Simulation summary

Q: What does DFT-PBEsol give for Si-doped polar orthorhombic HfO2 (Pca2₁) with Si on 6.25% of cation sites ((001) film at +1% biaxial strain, one quasi-random Hf30Si2O64 cell, uniform polarization reversal with the polar and spacer layers swapping roles) (remark: not checked against measurements; the polar phase is strongly distorted)?
A: The polarization reversal barrier is 8.1 meV per formula unit, the energy offset of the reversed-polarization state from the starting state, without dopant migration is -1.1 meV per formula unit and the switched charge density along c divided by two (P_s) is 36.1 μC/cm2.

Q: What does HSE06 on r²SCAN+rVV10 geometries give for calcium-doped ZrO2 in the polar Pca2_1 phase, Ca on 3.12% of cation sites with compensating V_O on 1.56% of O sites ((111) film at +1% biaxial strain, one quasi-random Zr31CaO63 cell, lowest unconstrained path found for polarization reversal in 32 formula units) (remark: not checked against measurements)?
A: The polarization reversal barrier is 22.0 meV per formula unit.

Task: estimate the DFT (LDA) result for polar orthorhombic (Pca21) HfO2 with Ba on 3.12% of the cation sites and compensating vacancies on 1.56% of the O sites ((111) film at +1% biaxial strain, one quasi-random Hf31BaO63 cell, uniform polarization reversal with oxygen crossing the cation planes, through Pbcm) (remark: not checked against measurements).
Answer: polarization reversal barrier 161.9 meV per formula unit, energy offset of the reversed-polarization state from the starting state, without dopant migration 1.6 meV per formula unit and switched charge density along c divided by two (P_s) 65.9 μC/cm2

Q: What does DFT (LDA) give for polar orthorhombic (Pca21) Hf0.25Zr0.75O2 with Ce on 6.25% of the cation sites (stress-free, one quasi-random Zr23Hf7Ce2O64 cell, uniform polarization reversal with oxygen crossing the cation planes, through Pbcm) (remark: not checked against measurements)?
A: The polarization reversal barrier is 138.1 meV per formula unit, the energy offset of the reversed-polarization state from the starting state, without dopant migration is -0.4 meV per formula unit and the switched charge density along c divided by two (P_s) is 68.3 μC/cm2.

Task: estimate the DFT (LDA) result for Ce-doped polar orthorhombic HfO2 (Pca2₁) with Ce on 6.25% of cation sites ((111) film at -2% biaxial strain, one quasi-random Hf30Ce2O64 cell, uniform polarization reversal with oxygen crossing the cation planes, through Pbcm) (remark: not checked against measurements).
Answer: polarization reversal barrier 142.1 meV per formula unit, energy offset of the reversed-polarization state from the starting state, without dopant migration 6.1 meV per formula unit and switched charge density along c divided by two (P_s) 67.5 μC/cm2

Q: What does DFT-PBEsol give for iron-doped ZrO2 in the polar Pca2_1 phase, Fe on 6.25% of cation sites with compensating V_O on 1.56% of O sites (stress-free, one quasi-random Zr30Fe2O63 cell, uniform polarization reversal through the tetragonal structure) (remark: not checked against measurements)?
A: The polarization reversal barrier is 34.4 meV per formula unit, the energy offset of the reversed-polarization state from the starting state, without dopant migration is 23.6 meV per formula unit and the switched charge density along c divided by two (P_s) is 48.5 μC/cm2.

Q: What does HSE06 on r²SCAN+rVV10 geometries give for polar orthorhombic (Pca21) HfO2 with Gd on 6.25% of the cation sites and Nb on 6.25% of the cation sites (stress-free, one quasi-random Hf28Gd2Nb2O64 cell, uniform polarization reversal with the polar and spacer layers swapping roles) (remark: not checked against measurements; may be too low, as this method's own top may lie elsewhere; another path to the same state is lower)?
A: The polarization reversal barrier is 32.7 meV per formula unit.

Task: estimate the r²SCAN+rVV10 result for polar orthorhombic (Pca21) ZrO2 with Lu on 6.25% of the cation sites and compensating vacancies on 1.56% of the O sites (stress-free, one quasi-random Zr30Lu2O63 cell, uniform polarization reversal with oxygen crossing the cation planes, through Pbcm) (remark: not checked against measurements).
Answer: polarization reversal barrier 136.0 meV per formula unit, energy offset of the reversed-polarization state from the starting state, without dopant migration 1.9 meV per formula unit and switched charge density along c divided by two (P_s) 66.4 μC/cm2

Task: estimate the DFT (LDA) result for w-AlN:Sc with Sc at 25% of cation sites ((0001) film at 0% biaxial strain, one quasi-random Al36Sc12N48 cell, lowest unconstrained path found for polarization reversal in 48 formula units) (remark: not checked against measurements).
Answer: polarization reversal barrier 75.9 meV per formula unit

Task: estimate the HSE06 on r²SCAN+rVV10 geometries result for yttrium-doped ZrO2 in the polar Pca2_1 phase, Y on 6.25% of cation sites with compensating V_O on 1.56% of O sites ((001) film at +3% biaxial strain, one quasi-random Zr30Y2O63 cell, lowest unconstrained path found for polarization reversal in 32 formula units) (remark: not checked against measurements; the path passes a structure below both polar states; its saddle is one of uniform reversal).
Answer: polarization reversal barrier 8.7 meV per formula unit

Q: What does r²SCAN+rVV10 give for wurtzite Al0.67Sc0.33N with B on 16.7% of the cation sites ((0001) film at 0% biaxial strain, one quasi-random Al24Sc16B8N48 cell, uniform polarization reversal through the layered hexagonal structure) (remark: not checked against measurements)?
A: The polarization reversal barrier is 230.0 meV per formula unit and the energy offset of the reversed-polarization state from the starting state, without dopant migration is 31.0 meV per formula unit.

Task: estimate the r²SCAN+rVV10 result for cation–anion codoped Pca2₁ ZrO2 (Al on 12.5% of cation sites, F on 6.25% of anion sites) (stress-free, one quasi-random Zr28Al4O60F4 cell, lowest unconstrained path found for polarization reversal in 32 formula units) (remark: not checked against measurements; the polar phase is strongly distorted; a more distorted form of the stress-free polar phase is lower).
Answer: polarization reversal barrier 30.0 meV per formula unit

Task: estimate the DFT (LDA) result for wz-AlN:Zn,W with 25% Zn and 8.33% W as percentages of all cation sites (stress-free, one quasi-random Al32Zn12W4N48 cell, uniform polarization reversal through the layered hexagonal structure) (remark: not checked against measurements; an electronic state is unsure; a structure has almost no gap, so the k-mesh may be too coarse).
Answer: polarization reversal barrier 173.9 meV per formula unit and energy offset of the reversed-polarization state from the starting state, without dopant migration 18.5 meV per formula unit

Task: estimate the HSE06 on r²SCAN+rVV10 geometries result for wurtzite Al0.83Sc0.17N with In on 4.17% of the cation sites (stress-free, one quasi-random Al38Sc8In2N48 cell, uniform polarization reversal through the layered hexagonal structure) (remark: not checked against measurements).
Answer: polarization reversal barrier 175.3 meV per formula unit

Task: estimate the DFT-r2SCAN result for w-AlN:In with In at 8.33% of cation sites (stress-free, one quasi-random Al44In4N48 cell, uniform polarization reversal through the layered hexagonal structure) (remark: not checked against measurements).
Answer: polarization reversal barrier 276.1 meV per formula unit, energy offset of the reversed-polarization state from the starting state, without dopant migration 0.1 meV per formula unit and switched charge density along c divided by two (P_s) 132.3 μC/cm2

Q: What does DFT (LDA) give for polar orthorhombic (Pca21) Hf0.5Zr0.5O2 with Gd on 12.5% of the cation sites, Si on 6.25% of the cation sites and compensating vacancies on 3.12% of the O sites (stress-free, one quasi-random Hf13Zr13Gd4Si2O62 cell, uniform polarization reversal with oxygen crossing the cation planes, through Pbcm) (remark: not checked against measurements; a more distorted form of the stress-free polar phase is lower)?
A: The polarization reversal barrier is 169.8 meV per formula unit, the energy offset of the reversed-polarization state from the starting state, without dopant migration is 37.9 meV per formula unit and the switched charge density along c divided by two (P_s) is 71.9 μC/cm2.